DFT results

Q: What does r²SCAN give for a substrate-free layer, 2.92 nm thick, parallel to the (111) plane of TaN (Fm$\bar{3}$m, cubic) (23 atomic layers, both faces Ta-terminated)?
A: The density of states at the Fermi level is 0.373 states/(eV atom).